{"formula": "monoclinic AgAuP₃", "sg": "C2/m", "xc": "r2SCAN", "formation energy from the elements [eV atom⁻¹]": -0.11}
{"formula": "hexagonal HfCoNi₂", "sg": "P6₃/mmc", "xc": "r2SCAN", "formation energy from the elements [eV atom⁻¹]": -0.35}
{"formula": "monoclinic ordered CaGe₀.₅Si₀.₅N₂", "sg": "Cm", "xc": "r2SCANh", "formation energy from the elements [eV atom⁻¹]": -1.05}
{"formula": "tetragonal TbFe₂H₂", "sg": "I4̄", "xc": "PBE", "formation energy from the elements [eV atom⁻¹]": -0.15}
{"formula": "KRh2Sb2", "sg": "I4/mmm", "case": "no spin", "xc": "r2SCAN", "formation energy from the elements [eV atom⁻¹]": -0.56}
{"formula": "hexagonal Ti₃Ni₃BeP₂", "sg": "P6̄2m", "xc": "r2SCAN", "formation energy from the elements [eV atom⁻¹]": -0.95}
{"formula": "ScPt2Ga", "sg": "Pnma", "xc": "r2SCAN", "formation energy from the elements [eV atom⁻¹]": -1.05}
{"formula": "AuIn3", "sg": "Pm-3m", "xc": "r2SCAN", "formation energy from the elements [eV atom⁻¹]": -0.22}
{"formula": "triclinic Mn₂V₇O₁₁", "sg": "P1̄", "xc": "r2SCAN+U", "formation energy from the elements [eV atom⁻¹]": -2.29}
{"formula": "Cr2C", "sg": "Pnnm", "xc": "PBE", "formation energy from the elements [eV atom⁻¹]": -0.11}
{"formula": "La4PdO7", "sg": "C2/m", "xc": "PBE", "formation energy from the elements [eV atom⁻¹]": -2.92}
{"formula": "orthorhombic K₂BiNbO₆", "sg": "Ima2", "xc": "r2SCAN", "formation energy from the elements [eV atom⁻¹]": -2.00}
{"formula": "tetragonal Zr₂RuPtSb₂", "sg": "I4̄2d", "xc": "r2SCAN", "formation energy from the elements [eV atom⁻¹]": -1.03}
{"formula": "rhombohedral Li₂Ga₇", "sg": "R3m", "xc": "r2SCAN", "formation energy from the elements [eV atom⁻¹]": -0.23}
{"formula": "orthorhombic chromium monoboride", "sg": "Pnma", "xc": "PBE", "formation energy from the elements [eV atom⁻¹]": -0.50, "lab value": "CrB (orthorhombic, Cmcm): formation enthalpy = -75.4 kJ/mol"}
{"formula": "orthorhombic Ba₄NI₄F", "sg": "Pnnm", "xc": "r2SCAN+rVV10", "formation energy from the elements [eV atom⁻¹]": -2.15}
{"formula": "trigonal Ba₂SrBi₂", "sg": "P3̄m1", "xc": "r2SCAN+rVV10", "formation energy from the elements [eV atom⁻¹]": -1.11}
{"formula": "Gd2MgSb4", "sg": "P-4m2", "xc": "r2SCAN+rVV10", "formation energy from the elements [eV atom⁻¹]": -0.85}
{"formula": "CuMn2O4", "sg": "Imma", "xc": "r2SCAN+U", "formation energy from the elements [eV atom⁻¹]": -1.65}
{"formula": "rosiaite-type nickel antimonate", "sg": "P3̄1m", "xc": "r2SCAN", "formation energy from the elements [eV atom⁻¹]": -1.41}
{"formula": "tetragonal BaThZn₄Si₄", "sg": "P4/mmm", "xc": "r2SCAN+rVV10", "formation energy from the elements [eV atom⁻¹]": -0.37}
{"formula": "hexagonal Nb₃PS₃", "sg": "P6₃/m", "xc": "r2SCAN", "formation energy from the elements [eV atom⁻¹]": -1.22}
{"formula": "HfNbI5", "sg": "P-1", "xc": "r2SCAN+D4", "formation energy from the elements [eV atom⁻¹]": -0.83}
{"formula": "LiBaAlSb2", "sg": "I-4m2", "xc": "r2SCAN+rVV10", "formation energy from the elements [eV atom⁻¹]": -0.84}
{"formula": "monoclinic NaMn₂AsTe", "sg": "P2/m", "xc": "r2SCAN+rVV10", "formation energy from the elements [eV atom⁻¹]": -0.63}
{"formula": "CsFe2S3", "sg": "Cmcm", "xc": "r2SCAN", "formation energy from the elements [eV atom⁻¹]": -0.96}
{"formula": "monoclinic LuB₂C₄", "sg": "Pm", "xc": "r2SCAN", "formation energy from the elements [eV atom⁻¹]": -0.25}
{"formula": "trigonal Na₃MnRhO₃F₂", "sg": "P3m1", "xc": "r2SCAN+U", "formation energy from the elements [eV atom⁻¹]": -2.12}
{"formula": "orthorhombic ordered CsI₀.₈Br₀.₂", "sg": "Amm2", "xc": "r2SCAN+rVV10", "formation energy from the elements [eV atom⁻¹]": -1.83}
{"formula": "RbLiReCl6", "sg": "Pmmm", "xc": "r2SCAN+rVV10", "formation energy from the elements [eV atom⁻¹]": -1.38}
{"formula": "tetragonal Ti₄IrPtB₂", "sg": "I4/mcm", "xc": "r2SCAN", "formation energy from the elements [eV atom⁻¹]": -0.83}
{"formula": "orthorhombic yttrium borate", "sg": "Cmcm", "xc": "r2SCAN+U", "formation energy from the elements [eV atom⁻¹]": -3.40}